We ran r2SCAN on Pd₂Sb (Pnma, #62) and found that its shear modulus is 33 GPa and its Young's modulus (Y) is 90 GPa.
When YZr₅Pb₂Se (Amm2, #38) is calculated with r2SCAN, the shear modulus is 51 GPa and the Young's modulus (Y) is 131 GPa.
We ran r2SCAN on ScAuAl (Pnma, #62) (NM calculation) and found that its shear modulus is 49 GPa and its Young's modulus (Y) is 129 GPa.
When Ta₃Mn₃SiB₂ (P6̄2m, #189) is calculated with r2SCAN, the shear modulus is 192.5 GPa and the Young's modulus (Y) is 471 GPa.
We ran r2SCAN on YBCS (Immm, #71) and found that its shear modulus is 73 GPa and its Young's modulus (Y) is 185 GPa.
When EuOs₄B₄ (P4₂/n, #86) is calculated with PBE, the shear modulus is 103 GPa and the Young's modulus (Y) is 271 GPa.
We ran r²SCAN+rVV10 on RbCu2TaTe4 (Ama2) and found that its shear modulus is 9 GPa and its Young's modulus (Y) is 25 GPa.
When Li₂SrSiS₄ (I4̄2m, #121) is calculated with PBE, the shear modulus is 24 GPa and the Young's modulus (Y) is 61 GPa.
When Ac₄Ni₃O₉ (I4mm, #107) is calculated with r2SCAN, the shear modulus is 61 GPa and the Young's modulus (Y) is 160 GPa.
When Cr2AsO6 (P42/mnm) is calculated with PBE, the shear modulus is 115 GPa and the Young's modulus (Y) is 294 GPa.
We ran r2SCAN on NbCo2Si2 (I4/mmm) and found that its shear modulus is 122 GPa and its Young's modulus (Y) is 310 GPa.
When TlLaHf₂S₆ (P2₁/m, #11) is calculated with r²SCAN+rVV10, the shear modulus is 33 GPa and the Young's modulus (Y) is 82 GPa.
When MgRh2Se4 (Fd-3m) is calculated with r2SCAN, the shear modulus is 32 GPa and the Young's modulus (Y) is 85 GPa.
We ran r2SCAN on LaTh₃ (Pm3̄m, #221) and found that its shear modulus is 35 GPa and its Young's modulus (Y) is 84 GPa.
We ran PBE on lithium monosilicide (LiSi) (I4₁/a, #88) and found that its shear modulus is 36 GPa and its Young's modulus (Y) is 87 GPa.
We ran PBE on LiB₆S₃ (R3̄, #148) and found that its shear modulus is 44 GPa and its Young's modulus (Y) is 113 GPa.
We ran r2SCAN on RbHg₂F₆ (Fm3̄m, #225) and found that its shear modulus is 19 GPa and its Young's modulus (Y) is 51 GPa.
When LuTl (Pm3̄m, #221) is calculated with r2SCAN, the shear modulus is 17 GPa and the Young's modulus (Y) is 48 GPa.
When wurtzite magnesium telluride is calculated with r2SCAN, the shear modulus is 13 GPa and the Young's modulus (Y) is 36 GPa.
When α-bismuth ferrite is calculated with r2SCAN, the shear modulus is 37 GPa and the Young's modulus (Y) is 99 GPa.
When MnBe3 (Cmmm) is calculated with PBE, the shear modulus is 100 GPa and the Young's modulus (Y) is 246 GPa.
When TaV₂B₄P (P6̄m2, #187) is calculated with r2SCAN, the shear modulus is 220 GPa and the Young's modulus (Y) is 519 GPa.
We ran r2SCAN on Mn3Co (Immm) and found that its shear modulus is 68.2 GPa and its Young's modulus (Y) is 170 GPa.
When LaCo₄B (P6/mmm, #191) (NM calculation) is calculated with r2SCAN, the shear modulus is 67 GPa and the Young's modulus (Y) is 177 GPa.
When NaBC₅ (Pm, #6) is calculated with r2SCAN, the shear modulus is 78 GPa and the Young's modulus (Y) is 194 GPa.
We ran r2SCAN on Li2EuN2 (P-3m1) and found that its shear modulus is 66.2 GPa and its Young's modulus (Y) is 162 GPa.
We ran r²SCAN+rVV10 on BaCu(CO₃)F₂ (P6₃/m, #176) and found that its shear modulus is 39 GPa and its Young's modulus (Y) is 100 GPa.
When WNi₂Ir (I4/mmm, #139) is calculated with r2SCAN, the shear modulus is 118 GPa and the Young's modulus (Y) is 313 GPa.
We ran r2SCAN on Ca₃Ge₂P₄ (P2₁/c, #14) and found that its shear modulus is 42 GPa and its Young's modulus (Y) is 101 GPa.
When SrZn₂ (Imma, #74) is calculated with r2SCAN, the shear modulus is 16 GPa and the Young's modulus (Y) is 42 GPa.
When MgCrN₂ (P6₃/mmc, #194) (NM calculation) is calculated with r2SCAN, the shear modulus is 207 GPa and the Young's modulus (Y) is 490 GPa.
When W2ReB3 (Cmcm) is calculated with r2SCAN, the shear modulus is 181.5 GPa and the Young's modulus (Y) is 467 GPa.